First-principles data

We ran DFT-r2SCAN on MgNi6In5 [C2/m] and found that its ΔHf is -0.14 eV/atom.
When NaPbIrH6 [F-43m] is calculated with DFT-PBEsol, the ΔHf is -0.20 eV/atom.
When Mg4Pd5Au4 [C2/m] is calculated with DFT-r2SCAN, the ΔHf is -0.54 eV/atom.
When LaSbO4 [C2/c] is calculated with DFT-PBEsol, the ΔHf is -2.44 eV/atom.
We ran DFT-HSE06 on CoPt2Ni9 [P-3m1] and found that its ΔHf is -0.31 eV/atom.
When InGaAlTe4 [I-4] is calculated with DFT-r2SCAN (remark: doubtful: it relaxed to a cell whose proportions differ from the given one's by over 8%), the ΔHf is -0.41 eV/atom.
We ran AM05 on Ba8Ag2AsP [C2/m] (remark: doubtful: it includes the strain energy of another functional's geometry) and found that its ΔHf is -0.42 eV/atom.
When Zr5TiSi4 [P4/m] is calculated with SG4, the ΔHf is -0.99 eV/atom.
When BaSrSnTiO6 [F-43m] is calculated with MACE-MPA-0 (machine-learned potential), the ΔHf is -2.79 eV/atom.
We ran OFR2 on TiWN [I41md] (remark: doubtful: it includes the strain energy of another functional's geometry) and found that its ΔHf is -0.89 eV/atom.
We ran vdW-DF-C09 on Rh3Sn4 [R-3m] (remark: doubtful: it includes the strain energy of another functional's geometry) and found that its ΔHf is -0.33 eV/atom.
When Ni4Co8PdPt3 [P3m1] is calculated with DFT-r2SCAN (remark: doubtful: it includes the strain energy of another functional's geometry), the ΔHf is 0.02 eV/atom.
When Y8Cu3Au3Zn2 [I4/mmm] is calculated with r2SCAN+rVV10, the ΔHf is -0.54 eV/atom.
We ran MS0 on HfTe [P4/nmm] (remark: doubtful: it includes the strain energy of another functional's geometry) and found that its ΔHf is -0.70 eV/atom.
When Au2Zn2In [P4/mbm] is calculated with DFT-PBEsol, the ΔHf is -0.16 eV/atom.
When Nb2Pt2S4TeSe3 [P1] is calculated with GAM (remark: doubtful: it includes the strain energy of another functional's geometry), the ΔHf is -0.20 eV/atom.
When Sn2CdPb2SeTe4 [Amm2] is calculated with mBEEF (remark: doubtful: it includes the strain energy of another functional's geometry), the ΔHf is -0.33 eV/atom.
We ran optB88-vdW on TiCu2Ni3 [Imm2] and found that its ΔHf is -0.15 eV/atom.
When Zr3Hf3GeSi2 [P-62m] is calculated with PET-MAD-S 1.6 (machine-learned potential), the ΔHf is -0.74 eV/atom.
When RuNi2Cu [P4/mmm] is calculated with DFT (LDA), the ΔHf is 0.08 eV/atom.
We ran optB88-vdW on MgZrPdCu [F-43m] (remark: doubtful: it includes the strain energy of another functional's geometry) and found that its ΔHf is -0.41 eV/atom.
When Ta2Co2Al [P4/mbm] is calculated with AM05 (remark: doubtful: it includes the strain energy of another functional's geometry), the ΔHf is -0.31 eV/atom.
We ran MACE-MPA-0 (machine-learned potential) on MoNi2Al [P4/mmm] and found that its ΔHf is -0.32 eV/atom.
When Ta4Nb4Cr12Co3Ni [C2/m] is calculated with DFT-r2SCAN (remark: doubtful), the ΔHf is 0.06 eV/atom.